We ran HSEsol on a neutral H interstitial defect in GaNiRuMg [Pmmm] (32-atom cell) and found that its mean density of states in a window of roughly ±0.4 eV centred on EF is 0.241 states/eV per atom.
We ran r2SCAN on a neutral Zr vacancy (14-fold site) in GaZr3O [Cmcm] (30-atom cell) and found that its largest displacement of a host atom is 0.173 angstrom.
We ran MS-PBEl on YLaS2 [R-3m] and found that its mean density of states in a window of roughly ±0.2 eV centred on EF is 0.494 states/eV per atom and its average band velocity magnitude at EF is 6.403 10⁵ m/s.
We ran EV93 on Al2BaGe2 (101) [I4/mmm] (4.0 Å film) and found that its WF is 3.8 eV.
We ran HSE06 on hexagonal Pt3Zr (0001) (20.8 Å film) and found that its WF is 5.0 eV.
When Ga-site Al in GaY2Te [C2/c] (1 in 10) is calculated with r2SCAN+SOC (remark: doubtful: it includes the strain energy of another functional's geometry), the substitution energy E_sub is 0.5 eV.
We ran rev-vdW-DF2 on Sn3AuSb (010) [P2_1/c] (6.7 Å film) (remark: doubtful: it includes the strain energy of another functional's geometry) and found that its surface energy per unit area is 0.5 J/m^2.
When Bi substituting for Te in Ag2SnSTe2 [Cm] (1 in 12) is calculated with LDA (remark: doubtful: it includes the strain energy of another functional's geometry), the substitution energy E_sub is 0.9 eV.